CaPbHf2O6 in Pmm2 by BLYP -> calculated band gap Eg 3.09 eV
BaSrNb2O6 in P4/mmm, neutral interstitial H atom, 30-atom cell by DFT-r2SCAN -> density of electronic states g(E) within roughly 0.4 eV on either side of the Fermi level 0.245 states/eV per atom
LaCuAl3 in I4mm, (1 0 0) surface plane, 4.3 Å film by DFT-r2SCAN (remark: doubtful: it includes the strain energy of another functional's geometry) -> E_surf 1.37 J m-2
V2AlC MAX phase, (10-10) surface plane, 5.0 Å film by DFT-PBE -> mean nearest-neighbour distance 2.160 Å, z_max − z_min of the slab's atomic positions 6.285 Å, minimum atomic pair distance r_min 1.992 Å
RuCoGeSi in P21 by DFT-PBEsol -> minimum atomic pair distance r_min 2.341 Å
AuCd-type MoPt, (0 0 1) surface plane, 14.7 Å film by DFT (LDA) -> mean nearest-neighbour distance 2.686 Å, z_max − z_min of the slab's atomic positions 12.78 Å, minimum atomic pair distance r_min 2.658 Å
MgZnAl4O8 in I-4m2, In substituting for Al, 1 in 8 by PBE0@PBE -> calculated maximum gap around the Fermi energy 6.071 eV, calculated electronic gap between occupied and empty levels 6.071 eV
GeSiN2O in Cm, (010) surface, 6.0 Å film by DFT-PBE -> IP 6.60 eV
β-NaS, neutral S vacancy defect, 32-atom cell, S-rich by LAK (remark: doubtful: it includes the strain energy of another functional's geometry) -> E_f 1.02 eV
SnGeSTe in R3m, neutral Ge antisite on the Sn site, 28-atom cell by HSE06@PBE -> calculated maximum gap around the Fermi energy 0.679 eV, calculated electronic gap between occupied and empty levels 0.679 eV
SnSi4Ge5 in I-4, Al substituting for Si, 1 in 12 by SevenNet-l3i5 (machine-learned potential) -> substitutional energy -0.14 eV
PdNiGe2 in Pmn2_1, (1 0 0) surface plane, 7.1 Å film by DFT-PBE -> mean nearest-neighbour distance 2.396 Å, z_max − z_min of the slab's atomic positions 5.308 Å, minimum atomic pair distance r_min 2.318 Å
K2Sb2Al2O7 in P-3m1 by PBE+D3 -> calculated maximum gap around the Fermi energy 3.447 eV, calculated electronic gap between occupied and empty levels 3.447 eV
NiB in Cmcm, Cu substituting for Ni, 1 in 12 by DFT-PBE -> density of electronic states g(E) within roughly 0.4 eV on either side of the Fermi level 0.323 states/eV per atom
CsKAgSbCl6 in F-43m by revPBE+D3(BJ) -> electron band mass 0.36 m_e
face-centered tetragonal In by DFT-PBEsol -> density 7.450 g/cm3, mean nearest-neighbour distance 3.281 Å; vs measured: density 7.3 g/cm³ (distorted fcc)
C in Fmmm, B substituting for C, 1 in 64 by optB88-vdW (remark: doubtful: it includes the strain energy of another functional's geometry) -> substitutional energy 0.76 eV
wurtzite MgTe in P6_3mc, (11-20) surface plane, 9.2 Å film by DFT-r2SCAN -> mean nearest-neighbour distance 2.740 Å, z_max − z_min of the slab's atomic positions 7.242 Å, minimum atomic pair distance r_min 2.716 Å
Sc4InN5 in I4/mmm, (110) surface, 9.0 Å film by DFT-PBEsol -> EA 3.08 eV
Sc4AlInN6 in C2, Si substituting for N (site 1 of 3), 1 in 24 by DFT-r2SCAN -> calculated electronic gap between occupied and empty levels 0.377 eV
orthorhombic Co2P, (0 0 1) surface plane, 13.1 Å film by DFT-PBE -> density of electronic states g(E) within roughly 0.2 eV on either side of the Fermi level 1.181 states/eV per atom
V2CAs MAX phase, (11-20) surface plane, 4.6 Å film by DFT-PBEsol -> E_surf 2.54 J m-2
LiCl in R-3m, under +1% of biaxial strain in the (111) plane by DFT-PBEsol -> calculated maximum gap around the Fermi energy 6.224 eV, calculated electronic gap between occupied and empty levels 6.224 eV; vs measured: unstrained LiCl (Fm-3m): band gap 9.5 eV (approximate, exciton absorption not clearly separated, optical absorption)
ScGeBiTe4 in R3m by rev-vdW-DF2 -> single-crystal elastic constant C13 22.42 GPa, single-crystal elastic constant C33 54.23 GPa, single-crystal elastic constant C44 25.14 GPa, Hill-averaged Poisson ratio 0.241